crystal, case, theory, "E_def,surf [eV]", E_def(adsorbate) [eV], "interaction term of the adsorption energy, with adsorbate and surface in their deformed geometries [eV]", nonlocal dispersion contribution to the adsorption energy [eV], change in zero-point energy upon adsorption [eV], highest harmonic wavenumber of the adsorbate [cm⁻¹]
"SnCl4-adsorbed α-cristobalite SiO2 (101) surface, 4.9 single silanol groups/nm²", "adsorbed as the whole molecule, 0.61 per square nanometre", r2SCAN+rVV10, 0.17, 0.33, -1.15, -0.30, 0.02, 385